First-principles data

| Crystal | Symmetry | Theory | Calculated minimum direct energy gap [eV] |
|---|---|---|---|
| N4Th3 | No. 166 | B1WC | 2.941 |
| Al6BGaN8 | No. 115 | HSE06 | 4.500 |